Cs2O12ThU3 [R-3m, #166] by r2SCAN → ρ_calc 6.44 g/cm3, cohesion energy 6.47 eV per atom
scheelite-type sodium metaperiodate by PBE → ΔE_f -0.60 eV per atom; vs experiment: formation enthalpy -429.3 kJ/mol, or -0.7416 eV/atom (298.15 K)